splitting of adsorbed IrF into iridium and fluorine adatoms on the (111) face of iridium already covered with 16.5 silicon atoms per square nanometer, 1.03 nm² of surface per periodic cell by harmonic transition-state theory on r2SCAN+rVV10//rev-vdW-DF2 (remark: the same calculation in rev-vdW-DF2 missed its lab check on clean surfaces' barriers; the surface itself rearranges; the layer has a lower arrangement that the search missed; the barrier may be far too high, as the path may not begin at the reactant's lowest pose; counts from the reactant's rearranged layer; the top may be too high, as its layer is in a higher form than the reactant's; the layer is metastable) -> log10 of the backward rate constant in s⁻¹ (300 °C, per site at unit coverages) -5.9
ditungsten carbide (W$_{2}$C) (space group P-31m, no. 162), Ni$_{\mathrm{i}}$ diffusion by r2SCAN -> Bader charge of Ni (in the lowest state) -0.34 e, magnetic moment of Ni (in the lowest state) 0.0 μB, relaxation volume (in the lowest state) 9.1 Å³, shortest Ni-C distance (in the lowest state) 2.10 Å, shortest Ni-W distance (in the lowest state) 2.41 Å
the gas-phase reaction Nb(O)Me3 → Nb(O)Me2 + Me by a collision-limit estimate on r2SCAN-D4//PBE0-D3(BJ) (remark: not checked against measurements; a structure keeps a stray imaginary mode) -> log10 of an upper bound on the high-pressure rate constant in s⁻¹ (200 °C) -13.9, log10 of an upper bound on the high-pressure rate constant in s⁻¹ (300 °C) -8.3, log10 of an upper bound on the high-pressure rate constant in s⁻¹ (400 °C) -4.4
Ru(0001) with 8.9 F per nm² on its terrace, etch step *RuOF2 + *F → RuOF3(g) (the Ru is an adatom, and takes F from the terrace), 1.01 nm² cell by rev-vdW-DF2//r2SCAN+rVV10 (remark: not checked against measurements) -> reaction energy (to the adsorbed products, before desorption) -0.22 eV
gas-phase dissociative ionization e⁻ + Hf(iPr)Cl3 → HfCl3 + iPr⁺ + 2 e⁻ by r2SCAN-D4//ωB97X-D3(BJ) (remark: not checked against measurements) -> thermochemical threshold energy at 0 K 10.23 eV
alpha-quartz silica, nearest-neighbor Ga$_{\mathrm{Si}}$–H$_{\mathrm{i}}$ pair, charge 0, atom: O with 1 Si at 1.59 Å and 1 Ga at 1.77 Å, 1.8 Å from the defect by r2SCAN ΔSCF (remark: such values missed their lab check) -> core-level O 1s binding-energy shift (relative to the perfect crystal) -1.11 eV, initial-state part of the O 1s shift (relative to the perfect crystal) -0.70 eV, final-state (screening) part of the O 1s shift (relative to the perfect crystal) -0.41 eV
[Si(C$_{2}$O$_{4}$)$_{2}$(OH)$_{2}$]²⁻ anion in water, octahedral, singlet, ligand bound by 4 carboxyl O; ligand, in any protonation state: oxalate by B3LYP-D4/C-PCM with no outer waters -> highest harmonic wavenumber 3835 cm-1
clean Mo(110) surface, MoOCl4 adsorbed on a full inhibitor layer of ethanol (bound by EtOH → C2H5O* + ½ H2; 5.9 per nm²), cell footprint 1.54 nm² by r2SCAN+rVV10 (remark: not checked against measurements; the adsorbed precursor is ionized, so this holds only at about one per cell) -> molecular adsorption energy (negative if bound) -2.88 eV
KHg2-type SrAl$_{2}$, r2SCAN-optimized geometry with lattice parameters a < c < b by HSE06 + Boltzmann transport with a constant mean free path (remark: the same calculation in r2SCAN missed its lab check; a component's sign depends on the scattering that is assumed; so anisotropic that a polycrystal's value can lie far from the mean) -> ordinary weak-field Hall coefficient at 295 K (negative if electron-like) (field along a) 2.15 ×10⁻¹⁰ m³/C, ordinary weak-field Hall coefficient at 295 K (negative if electron-like) (field along b) 23.6 ×10⁻¹⁰ m³/C, ordinary weak-field Hall coefficient at 295 K (negative if electron-like) (field along c) 7.44 ×10⁻¹⁰ m³/C, ordinary weak-field Hall coefficient at 295 K (negative if electron-like) (averaged over directions) 11.1 ×10⁻¹⁰ m³/C
gas-phase addition of Si$_{2}$H$_{6}$ to WO$_{2}$Cl$_{2}$ to form W(SiH$_{3}$O)$_{2}$Cl$_{2}$ by transition-state theory with Eckart tunneling on PBE0-D3(BJ)//ωB97X-D3(BJ) (remark: not checked against measurements; spin-contaminated; needs a change of spin, so may be far slower; may be far slower at low pressure; a path in another spin may be far faster; strong spin-orbit coupling is left out) -> log10 of the rate constant in cm³ molecule⁻¹ s⁻¹ (100 °C, singlet path, high-pressure limit) -40.8, log10 of the rate constant in cm³ molecule⁻¹ s⁻¹ (200 °C, singlet path, high-pressure limit) -35.3, log10 of the rate constant in cm³ molecule⁻¹ s⁻¹ (300 °C, singlet path, high-pressure limit) -31.7, log10 of the rate constant in cm³ molecule⁻¹ s⁻¹ (400 °C, singlet path, high-pressure limit) -29.1
elementary step SiHI$_{2}$* → SiHI* + I* on the Ni-terminated (100) surface of δ-Ni$_{2}$Si (axes b < a < c) by r2SCAN+rVV10//rev-vdW-DF2 (remark: not checked against measurements) -> reaction energy (each species adsorbed separately) -0.50 eV
the gas-phase protolysis Rh(acac)(cod) + N2H4 → Rh(NH2NH)(cod) + Hacac, Hacac: acetylacetone (enol), acac: acetylacetonate, cod: 1,5-cyclooctadiene by transition-state theory with Eckart tunneling on PBE0-D3(BJ)//ωB97X-D3(BJ) (remark: the same calculation in ωB97M-V missed its lab check on rates) -> log10 of the rate constant in cm³ molecule⁻¹ s⁻¹ (100 °C, high-pressure limit) -23.2, log10 of the rate constant in cm³ molecule⁻¹ s⁻¹ (200 °C, high-pressure limit) -21.4, log10 of the rate constant in cm³ molecule⁻¹ s⁻¹ (300 °C, high-pressure limit) -20.2, log10 of the rate constant in cm³ molecule⁻¹ s⁻¹ (400 °C, high-pressure limit) -19.3
Rh3 Ti1 (space group Pm-3m, no. 221), single-crystalline, specularity parameter p = 0, average over crystal orientations by r2SCAN + a Boltzmann size-effect model (remark: not checked against measurements; its bulk resistivity comes from a calculation that missed its lab check) -> thin-film resistivity at 295 K (5 nm thick) 19.3 μΩ cm, thin-film resistivity at 295 K (10 nm thick) 15.6 μΩ cm, thin-film resistivity at 295 K (20 nm thick) 13.7 μΩ cm, thin-film resistivity at 295 K (50 nm thick) 12.6 μΩ cm
neutral F atom interacting with a neutral Ca atom in vacuum, lowest state found, impact parameter b = 0, vs. E$_{cm}$ by scalar-relativistic Hartree-Fock (remark: not checked against measurements) -> distance of closest approach (at 1 eV) 1.456 Å, distance of closest approach (at 3 eV) 1.394 Å, distance of closest approach (at 10 eV) 1.246 Å, distance of closest approach (at 30 eV) 1.023 Å, distance of closest approach (at 100 eV) 0.770 Å, distance of closest approach (at 300 eV) 0.576 Å
gas-phase reaction Hf(NMe2)3(Me-amd) → Hf(NMe2)3 + Me-amd, Me-amd: N,N'-dimethylacetamidinato by r2SCAN-D4//PBE0-D3(BJ) (remark: not checked against measurements) -> bond dissociation enthalpy at 298 K 440.3 kJ/mol
FeSi-type ruthenium monosilicide, P$_{\mathrm{Si}}$ by DD-RSH-CAM (remark: an unsure finite-size correction; spin-orbit coupling matters here, and is left out; a less sure level; this method missed its lab check) -> transition level above valence band (+1/0) 0.31 eV, transition level below conduction band (+1/0) 0.16 eV
Si(110) slab with one H adsorbed on each Si atom of the top layer, reaction Si-H* + MoO2Cl2 → Si-(MoO2Cl2·H)*, cell footprint 1.25 nm² by HSE06-D3(BJ)//r2SCAN+rVV10 (remark: not checked against measurements) -> reaction energy (from the separated reactants to the adsorbed products) -0.73 eV
InMe3 adsorbed on bare rutile SnO2(110), coverage 0.78 per nm², reacted: split into InC2H6 (on O) and CH3 (on O), 1 In-C bond opened by r2SCAN+rVV10 (remark: not checked against measurements; electrons probably enter the slab's conduction band, so it's sensitive to the cell and method; depends on the slab's thickness) -> reactive adsorption energy from the gas (negative if exothermic) -3.22 eV
gaseous Re(NH2), name: amidorhenium by r2SCAN-D4//ωB97X-D3(BJ) (remark: not checked against measurements; a structure keeps a stray imaginary mode) -> adiabatic electron affinity 0.70 eV
wet-etch step in which HCl in water breaks the Sn-O bond of the SnO$_{2}$ cluster model Sn(OH)$_{3}$-OSn(OH)$_{3}$, 3 additional explicit water molecules, 1 M preassociated etchant, incoming ligand binds to the metal first by PBE0-D3(BJ)/SMD//B3LYP-D4 (remark: this method missed its lab check; the metal has fewer neighbors than in many solids, so may react far more easily than its film; the metal may hold too few waters; ωB97M-V's barriers on metals are below measured ones; forms with a further bridge, which can be much lower, were left out) -> Gibbs energy barrier at 25 °C (largest rise from the reactants or any minimum reached first) 42.4 kJ/mol, log10 of the Eyring rate per bond in s⁻¹ (25 °C, 1 mol/L of preassociated etchant) 5.4
otherwise H-covered GaN(0001), with one Al atom in the nearest like top site that isn't bonded to the site, reaction NH3(g) + CH3* → NH2* + CH4(g) (exchange with a surface group; the molecule's H atom bonds to the surface group's C atom, and the rest of the molecule stays on the surface) at a surface Ga atom, H on three top atoms in four, a neighbouring Ga bears H, 1.05 nm² cell by transition-state theory on ωB97M-V//r2SCAN+rVV10 (remark: not checked against measurements) -> log10 of the rate of crossing the barrier in s⁻¹ (from the gas at 1 Torr, per free site, 700 °C) 3.5, log10 of the rate of crossing the barrier in s⁻¹ (from the gas at 1 Torr, per free site, 900 °C) 3.3, log10 of the rate of crossing the barrier in s⁻¹ (from the gas at 1 Torr, per free site, 1100 °C) 3.2, log10 of the rate constant of crossing the barrier in s⁻¹ (from the adsorbed state, 700 °C) 4.8, log10 of the rate constant of crossing the barrier in s⁻¹ (from the adsorbed state, 900 °C) 6.2, log10 of the rate constant of crossing the barrier in s⁻¹ (from the adsorbed state, 1100 °C) 7.2
gas-phase reaction CH3NCCH2 → CH2CN + CH3 by a collision-limit estimate on r2SCAN-D4//PBE0-D3(BJ) with Lindemann falloff (remark: not checked against measurements) -> log10 of an upper bound on the rate constant in s⁻¹ (300 °C, in 100 Pa of N2) -2.6
EtOH adsorbed on bare bixbyite Y2O3(111), coverage 0.52 × 10¹⁴ cm⁻², molecular state by r2SCAN+rVV10 (remark: at best metastable, as a reacted form is lower in r2SCAN+rVV10) -> adsorption energy (negative if bound) -1.32 eV
O vacancy with added H near the amorphous Al$_{2}$O$_{3}$/amorphous In$_{3}$GaZn$_{2}$O$_{8}$ interface, 1.3 angstroms inside the In$_{3}$GaZn$_{2}$O$_{8}$ (amorphous) from interface 1 by r2SCAN (remark: one site in one model; one charge is only metastable; the glass itself may hold the carrier; the passivant doesn't stay bonded at the defect; includes a wider rearrangement of the stack; the same calculation in HSE06 missed its lab check) -> transition level above valence band of amorphous In3GaZn2O8 (+3/+1) 1.79 eV
bilayer of a-SiO$_{2}$ on top of a-InGaZnO$_{4}$, model's only Zn atom bonded to three O in the amorphous InGaZnO4 in a stack by PBEsol on HSE06 geometries (remark: atoms' shifts narrowly missed their lab check; one small model of the interface) -> initial-state Zn 2p binding-energy shift (relative to the mean line inside the amorphous InGaZnO4) 0.34 eV
amorphous oxide with a metal composition of In:Ga:Zn = 1:3:6, Ga atom (bonded to 5 O at 1.83 to 2.21 Å), defect-free, melt-quenched sample 2 by r2SCAN with semicore states (remark: such values missed their lab check; a learned potential made the glass) -> quadrupole coupling C_Q of ⁷¹Ga -24.9 MHz
Ti/Ni(111) (single adatom) by transition-state theory on r2SCAN+rVV10 with RPBE's prefactor (remark: this method missed its lab check on barriers; only a scale, as the barrier is under 3 kT) -> rate per path of hopping in the easiest direction (250 °C) 2.1e+11 s⁻¹, rate per path of hopping in the easiest direction (400 °C) 3.8e+11 s⁻¹
amorphous oxide with a metal composition of In:Ga:Zn = 1:4:1, O atom (of a hydroxyl; neighbours Ga at 1.90 Å (which has 5 O), Ga at 2.00 Å (6 O); H at 0.963 Å; 0.96 Å from the defect) at interstitial H (charge -1; as a hydroxyl; nearest metals Ga at 2.4 Å, Ga at 2.4 Å, Ga at 2.5 Å, In at 2.7 Å and In at 2.9 Å) by r2SCAN (remark: such values missed their lab check; a learned potential made the glass; metals trap two of the electrons, and in HSE06 such forms are almost never as stable as charge +1; includes a lasting rearrangement of the glass; the sign means little, as η is near 1) -> quadrupole coupling C_Q of ¹⁷O 7.61 MHz, field-gradient asymmetry η 0.81
gaseous GeH2(GeH3), name: (germyl)dihydridogermanium by binary-encounter-Bethe (BEB) theory on Hartree-Fock orbitals with an ωB97M-V threshold (remark: not checked against measurements) -> peak total electron-impact ionization cross section 9.33 Å², electron energy at the peak of the ionization cross section 55 eV
a-Si$_{3}$N$_{4}$ with an areal density of 4.3 per nm² for NH$_{2}$ and 4.3 per nm² for NH, reaction N-H* + HfI4 → N-HfI3* + HI, cell footprint 1.16 nm² by rev-vdW-DF2//r2SCAN+rVV10 (remark: r2SCAN+rVV10 missed its lab check on barriers; its edge-sharing tetrahedra may be unusually reactive; one patch of a glass that a learned potential made; the slab has a lower form) -> transition-state energy (relative to the separated reactants) -1.11 eV
P42/nmc tetragonal modification of Hf$_{0.5}$Zr$_{0.5}$O$_{2}$, epitaxially strained to the (101) plane of the polar phase at +2% biaxial strain, in its own lowest-energy orientation, single Hf$_{16}$Zr$_{16}$O$_{64}$ SQS by r2SCAN+rVV10 (remark: the tetragonal cell is distorted, and is tetragonal only on average) -> effective coordination number of Hf 6.3, mean bond length of Hf 2.122 Å, effective coordination number of Zr 6.6, mean bond length of Zr 2.151 Å, effective coordination number of O 3.3, mean bond length of O 2.140 Å
amorphous oxide of Ga and Zn in the atomic ratio 2:1, Zn atom (neighbours O at 1.90, 1.97, 1.98 and 2.01 Å; nearest metal Ga at 3.07 Å; 4.41 Å from the defect) at an O vacancy (charge +1; the missing O was bonded to 2 Ga and 1 Zn; nearest metals Ga at 1.6 Å, Zn at 2.0 Å, Ga at 2.5 Å, Zn at 2.9 Å and Ga at 3.1 Å) by HSE06 on r2SCAN geometries (remark: not checked against measurements; a learned potential made the glass; the isotropic part lacks core polarization; this form is never the stable one in HSE06) -> isotropic ⁶⁷Zn hyperfine coupling 12.0 MHz, principal ⁶⁷Zn hyperfine value (smallest in size) 11.4 MHz, principal ⁶⁷Zn hyperfine value (middle in size) 11.7 MHz, principal ⁶⁷Zn hyperfine value (largest in size) 12.8 MHz